First-principles data

Within GGA-PBEsol, a neutral Ge interstitial in Cd4SnGeO8 (C2/m) (28-atom cell, from the pure elements) is found to have a defect formation energy of 1.29 eV.